Computed values

Within rSCAN, rhombohedral KAg$_{2}$PCl$_{6}$ (space group R3, #146) ((0001) in-plane biaxial strain of +1%) is found to have a computed direct band gap of 2.956 eV. Within r2SCAN+D3(BJ), tetragonal Cs$_{2}$SnCl$_{5}$Br (space group I4mm, #107) is found to have a computed direct band gap of 2.756 eV.